Calculated properties

hexagonal boron nitride, H–C defect pair ($\mathrm{H_{i}}$–$\mathrm{C_{N}}$), at the measured lattice, charge -1, spin 1/2, about C3v symmetry, nucleus: B with 3 N at 1.48 Å and 1 H at 1.55 Å, 1.55 Å from the atom with the most spin / hybrid DFT (HSE06) (remark: this charge is never the stable one; in a test radical the isotropic part was over 25% off the all-electron value) / principal ¹¹B hyperfine value (smallest in size): 49.4 MHz / principal ¹¹B hyperfine value (middle in size): 49.4 MHz / principal ¹¹B hyperfine value (largest in size): 114 MHz / core-polarization part of the isotropic ¹¹B hyperfine coupling: -27.2 MHz